PuGa3 (Pm-3m) | DFT (PBEsol) | density of states within about 0.4 eV of the Fermi level: 1.090 states/eV per atom
La8Au2Ag (C2/m) | MGGAC | density of states within about 0.4 eV of the Fermi level: 1.029 states/eV per atom
Ag2AuCu5 (Amm2) | DFT (PBEsol) | density of states within about 0.4 eV of the Fermi level: 0.272 states/eV per atom | energy relative to the Cmmm order: -9.609 meV/atom
TaCd12 (Im-3) | DFT (PBEsol) | density of states within about 0.4 eV of the Fermi level: 0.415 states/eV per atom